Compound & Symmetry & Functional & Magnetization M [μ_B/atom] \\
\hline
rhombohedral ordered NBr$_{0.5}$Cl$_{0.5}$ & R3m & r2SCAN+D4 & 0.00 \\
trigonal LiCuMgTe$_{2}$ & P3m1 & PBE & 0.00 \\